When AlH3(NEtMe2) adsorbed on hydroxylated α-Al2O3(0001), with 15.3 bridging OH per nm² (coverage 0.73 per nm², intact) is calculated with r²SCAN+rVV10, the adsorbate net charge from Bader analysis is 0.10 e and the vacuum energy level shift on adsorption is -0.30 eV.